{"formula": "trigonal hafnium titanium niobium nitride Hf2TiNb3N6", "sg": "P3m1, no. 156", "xc": "PBE", "elastic stiffness coefficient c33 [GPa]": 580.7, "elastic stiffness coefficient c44 [GPa]": 116.2, "Hill-averaged Poisson ratio": 0.265}
{"formula": "(1 0 0) monoclinic ordered MgSe0.4Te0.6 surface", "sg": "C2/m, no. 12", "case": "18.3 Å slab", "xc": "PBE0@PBE", "E_vac − E_CBM [eV]": 3.4}
{"formula": "(1 1 0) tetragonal tin iridium oxide SnIrO4 surface", "sg": "I41md, no. 109", "case": "9.3 Å slab", "xc": "PBE", "E_vac − E_VBM [eV]": 6.3}
{"formula": "NbSi2C3", "sg": "I-4m2", "xc": "r2SCAN", "unit-cell edge length a [Å]": 3.166, "lattice parameter c [Å]": 13.96}